First-principles data

| Formula | Symmetry | Functional | Average electron effective mass [m₀] |
|---|---|---|---|
| rhombohedral ordered Hf0.5Ti0.5O2 | R-3m | PBE | 0.97 |